Simulation summary

Formula; Symmetry; Case; Functional; Result
ScZrGa4; Imm2; -; DFT-PBEsol; density of states within about 0.4 eV of the Fermi energy 0.407 states/eV per atom
UAu2Sn; R-3m; As_Sn center, 1 in 8; DFT-PBEsol; "density of states within about 0.4 eV of the Fermi energy 1.745 states/eV per atom; total spin moment per cell 0.000 μB; maximum atom-resolved spin moment 2.027 μB"
NiCuZnAl; P4mm; -; DFT-r2SCAN; density of states within about 0.4 eV of the Fermi energy 0.339 states/eV per atom
V2TiMoO8; Immm; N_O center (next to 1 Mo, 1 Ti and 1 V), 1 in 24; r2SCAN+D3(BJ)-ATM; "density of states within about 0.4 eV of the Fermi energy 0.320 states/eV per atom; DOS spin polarization near E_F 97.13 %; total spin moment per cell 11 μB; maximum atom-resolved spin moment 1.345 μB"
Ba5CaSi12; R3m; middle pair; DFT-HSE06; density of states within about 0.4 eV of the Fermi energy 0.465 states/eV per atom
4Hb-TaSe2; P63/mmc; Ge substituting for Se (site 1 of 2), 1 in 24; r2SCAN+rVV10; density of states within about 0.4 eV of the Fermi energy 0.514 states/eV per atom
LaY4Se5; R-3m; neutral V_Se center (site 2 of 3), 30-atom cell; DFT-PBEsol; density of states within about 0.4 eV of the Fermi energy 0.514 states/eV per atom
Ti6BSb2; P-62m; Hf_Ti center (14-fold site), 1 in 18; r2SCAN+D3(BJ)-ATM+SOC; density of states within about 0.4 eV of the Fermi energy 0.569 states/eV per atom